Calculated properties

Calculations on a Pd_Al center in aluminum nitride (charge -1, spin 1, about Cs symmetry, nucleus: Al with 4 N at 1.85 to 1.91 Å, 3.09 Å from the atom with the most spin, mean of 2 alike) with PBEsol on HSE06 geometries yield a ²⁷Al nuclear quadrupole coupling constant (NQCC) of -4.37 MHz and an atomic spin population (Voronoi partitioning) of 0.005 electrons.
With DLPNO-CCSD(T)/CBS//B3LYP-D4 plus ωB97M-V/SMD solvation with no outer waters and a literature proton hydration energy, we obtain for the ionization equilibrium [As(C4H3O6)(OH)3]⁻ ⇌ H⁺ + [As(C4H2O6)(OH)3]²⁻ in water (ligand, in any protonation state: L-tartrate) (remark: the same calculation in ωB97M-V/SMD missed its lab check; the method's mean absolute error on like measurements is 4.4 log units) a pKa value at 25 °C of 6.3.